Within RPBE//rev-vdW-DF2, the bond scission of adsorbed AlF3 that gives AlF2* and F* on molybdenum (111) is found to have an activation barrier from the adsorbed reactant of 0.79 eV and an energy of the transition state relative to the gas-phase reactant of -1.73 eV.
Within r2SCAN+rVV10//rev-vdW-DF2, cyclo[CH(O)CHCHCHCHCH]_ads → cyclo[CCHCH(O)CHCHCH]_ads + H_ads at the ruthenium (10-15) surface (remark: the same calculation in rev-vdW-DF2 missed its lab check) is found to have an activation barrier from the adsorbed reactant of 0.62 eV.